crystal	symmetry	system	functional	remark	result
α-cristobalite SiO2(101) with 4.9 single silanols per nm²	-	band of the rock of CH2 bonded to C and N (mixed with the skeletal bend at CH2 bonded to two C; the 4th highest in wavenumber of 4 such; one mode per cell) at the reacting site after the step O-H* + SiMe3(NC4H8) → O-SiMe2(NC4H8)* + CH4, 1.6 nm² cell	PBEsol	such values missed their lab check in r2SCAN+rVV10; the product may have lower forms	harmonic vibrational frequency 623 1/cm
monoclinic gallia	-	Be-Fe pair (BeGa–FeGa), defect charge 0, Ga_6c and Ga_4c sites, C1 point symmetry	HSE06 at r²SCAN's lattice	-	average Be–O bond length over 3 bonds to the defect Be 1.588 Å
baddeleyite-type hafnium dioxide	-	C-La pair (CO–LaHf), charge +2, spin 1/2, on the O site with 3 Hf at a mean 2.08 Å, about C1 symmetry, nucleus: Hf with 7 O at 2.02 to 2.27 Å, 3.21 Å from the atom with the most spin	HSE06	the isotropic part lacks core polarization	¹⁷⁷Hf Fermi contact hyperfine interaction 30.5 MHz; dipolar ¹⁷⁷Hf hyperfine coupling constant T (A∥ = a$_{iso}$ + 2T) 2.01 MHz
clean Ru(0001) surface	-	band of the C-C stretch of CH bonded to two C and Ru (the highest in wavenumber of 5 such; 2 modes per cell) at the reacting site after the step RuCp2 → Ru(C5H5)* + C5H5*, computational cell 1.0 nm² in area	PBEsol	not checked against measurements; the product may have lower forms	surface-normal component of the infrared intensity per cell 0.4 km/mol
Al(CH3)3 adsorbed on Al-terminated RuAl(100) precovered with 1.9 chd per nm²	-	1.61 nm² cell, chd: 1,3-cyclohexadiene	optB88-vdW//rev-vdW-DF2	the same calculation in rev-vdW-DF2 missed its lab check on clean surfaces	adsorption energy ΔE$_{ads}$ (exothermic negative) -1.56 eV
wurtzite AlN	P63mc	W on Al's site, charge +2, spin 1/2, about Cs symmetry, nucleus: Al with 4 N at 1.86 to 1.95 Å, 3.21 Å from the atom with the most spin, mean of 2 alike	r²SCAN on HSE06 geometries	the isotropic part lacks core polarization	a$_{iso}$(²⁷Al) 9.87 MHz; ²⁷Al dipolar hyperfine coupling b (A$_∥$ = a$_{iso}$ + 2b) 1.09 MHz
amorphous In-Ga oxide (In:Ga = 2:1)	-	In atom (bonded to 6 O; 3.82 Å from the defect) at interstitial H (charge +1; as a hydroxyl; nearest metals In at 2.5 Å, In at 2.7 Å, Ga at 2.7 Å, In at 2.7 Å and In at 2.9 Å)	LAK on r²SCAN geometries	such values missed their lab check, which had only other elements; a learned potential made the glass	indium-115 quadrupolar coupling C_Q 142 MHz
8-formula-unit BaTiO$_3$ perovskite supercell with 1 La substituted for Ba and 1 Sc for Ti	-	single stress-free SQS, space group R3m, pseudocubic axes a ≤ b ≤ c, single-domain response at 0 K and constant strain	PBEsol	the same calculation in r2SCAN+rVV10 missed its lab check; the cell is polar, so this may be a frozen ferroelectric's response	average static dielectric constant 59.0; static κ along the a axis 59.0; b-axis static k value 59.0; static dielectric constant along c 59.0
amorphous InGaZnO4 of low density (4.75 g/cm³)	-	O atom (neighbours Ga at 1.81 Å (which has 4 O), In at 2.12 Å (6 O), In at 2.15 Å (6 O); 1.58 Å from the defect) at an O vacancy (charge +2; the missing O was bonded to 3 In and 1 Ga; nearest metals In at 2.0 Å, Ga at 2.2 Å, In at 2.4 Å, In at 2.8 Å and Zn at 3.5 Å), 1 eV broadening, energy scale calibrated to ZnO's measured peak	LAK with a full core hole on r²SCAN geometries	such values missed their lab check; a learned potential made the glass	photon energy at which the O K-edge absorption cross section first reaches 0.25 Mb 531.52 eV; center of gravity of the O K-edge absorption from 528 to 548 eV 538.64 eV; photon energy of the 1st of 3 absorption maxima at the oxygen K edge 533.5 eV; E$_{peak}$ (O K-edge XAS, 2nd of 3 peaks) 539.3 eV; energy of the 3rd of 3 absorption maxima at the oxygen K edge 543.3 eV
monoclinic ZrO2	P21/c	C on O's site, on the O site with 3 Zr neighbours at a mean 2.09 Å, net spin 0 μB at charge +4 and 1 μB at charge +3	DD-r²SCAN	it has rearranged away from the named sites; such values missed their lab check	PL FWHM (0 K, electron capture, initial charge +4) 0.58 eV
CH$_2$ on CH$_2$CHCH$_2$-precovered Mo(110) (2.7 CH$_2$CHCH$_2$/nm²)	-	slab area 1.12 × 10⁻¹⁴ cm² per cell	RPBE//rev-vdW-DF2	the same calculation in rev-vdW-DF2 missed its lab check on clean surfaces	formation energy relative to CH$_4$(g) and H$_2$(g) 0.72 eV; change in E$_{ads}$ with respect to the pristine surface (positive = less strongly bound) 0.01 eV
interstitial H in amorphous In-Al-Zn oxide (In:Al:Zn = 3:1:2)	-	154-atom sample no. 3	r²SCAN + transition-state theory	a learned potential made the glass; the activation energy is too high, to judge by measurements on In-Ga-Zn oxides	log10 of the defect diffusivity in cm²/s, charge +1, 100 °C -19.5; log10 of the defect diffusivity in cm²/s, charge +1, 200 °C -15.6; log10 of the defect diffusivity in cm²/s, charge +1, 300 °C -13.0; log10 of the defect diffusivity in cm²/s, charge +1, 400 °C -11.2